rev-vdW-DF2 gives SiHCl2 adsorbed on Ru/Si-terminated CsCl-type RuSi(110) precovered with 2.1 tmm per nm² (0.97 nm² cell, tmm: trimethylenemethane) a shortest interfacial Si–Ru bond, adsorbate Si to surface Ru of 2.33 Å, a shortest interfacial Cl–Ru bond, adsorbate Cl to surface Ru of 2.59 Å, a length of the longest Cl-Si bond within the adsorbed species of 2.24 Å and a Si–H bond length in the adsorbate of 1.50 Å.
rev-vdW-DF2 predicts that Si2H6 on Si-precovered Ru(10-15) (5.9 Si/nm²) (supercell area of 1.35 nm²) (remark: an adsorbate has partly split; an adsorbed state may be short-lived; it may split as it lands) has a shortest interfacial Si–Ru bond, adsorbate Si to surface Ru of 2.41 Å, a shortest interfacial H–Ru bond, adsorbate H to surface Ru of 1.70 Å, a length of the longest Si-H bond within the adsorbed species of 1.80 Å and a d_Si–Si of the adsorbed species of 2.85 Å.